Simulation summary

When reacted Br2 (split into 2 × Br (on Ti)) on bare C54-TiSi2(001) (coverage 0.64 per nm²) is calculated with r2SCAN on r2SCAN+rVV10 geometries (remark: the thin slab distorts; the surface is metastable, as it has a lower form; other products may be lower), the work function of the adsorbate-covered surface is 4.41 eV.
When the adsorbed product of the step NH3 → NH2* + H* (NH3 dissociates at a bond to H) on bare Ta(110) surface (adsorption density 0.81 nm⁻²) is calculated with r2SCAN on r2SCAN+rVV10 geometries (remark: the product may have lower forms), the work function of the adsorbate-covered surface is 4.49 eV.
When the adsorbed product of the step H2O → OH* + H* (H2O dissociates at a bond to H) on bare Co(0001) surface (adsorption density 1.19 nm⁻²) is calculated with r2SCAN on r2SCAN+rVV10 geometries (remark: the product may have lower forms), the work function of the adsorbate-covered surface is 4.47 eV.
We ran r2SCAN on r2SCAN+rVV10 geometries on intact adsorbed SiH2Cl2 on bare W(110) surface (adsorption density 0.88 nm⁻²) (remark: at best metastable, as a reacted form is lower) and found that its work function of the adsorbate-covered surface is 5.04 eV.